Simulation summary

Within r2SCAN, Mg2Rh5ZnB2 (P4/mbm) is found to have an energy of formation of -0.63 eV per atom.
InLiO2 (I41/amd) was studied in r2SCAN, where its energy of formation equals -1.95 eV per atom.
Within r2SCAN, Ba2GeHfO6 (Fm-3m) is found to have an energy of formation of -3.03 eV per atom.
Within r2SCAN, CoH3Hf (Cmcm) is found to have an energy of formation of -0.40 eV per atom.
NaNb3S6 (P-31m) was studied in r2SCAN, where its energy of formation equals -1.31 eV per atom.
Ba4Ga2Pt (P-3m1) was studied in r2SCAN, where its energy of formation equals -0.58 eV per atom.
MoO4Sc (C2/m) was studied in r2SCAN, where its energy of formation equals -2.81 eV per atom.
ordered K0.5Na0.5Cl (P4/mmm) was studied in r²SCAN+rVV10, where its energy of formation equals -2.16 eV per atom.
Hg2LuNaO4 (Pmma) was studied in r2SCAN, where its energy of formation equals -1.74 eV per atom.
Within PBE, PbPt2Te3 (P3m1) is found to have an energy of formation of -0.33 eV per atom.
Within r2SCAN, Ce2N2Te (P-3m1) is found to have an energy of formation of -1.72 eV per atom.
B2Co2FeGd (Cmmm) was studied in r2SCAN, where its energy of formation equals -0.30 eV per atom.
Within r2SCAN, BiCs2F6Rb (Fm-3m) is found to have an energy of formation of -2.82 eV per atom.
In the lab, O2Si (α-tridymite) shows a formation enthalpy of -909.06 kJ/mol, or -3.1406 eV/atom (298 K). Within r²SCAN+rVV10, O2Si (P4nc) is found to have an energy of formation of -3.03 eV per atom.
Within PBEsol, Cu2Pd2SnZn3 (R-3m) is found to have an energy of formation of -0.28 eV per atom.
Within r2SCAN, Cu3MgS8 (P2/m) is found to have an energy of formation of -0.38 eV per atom.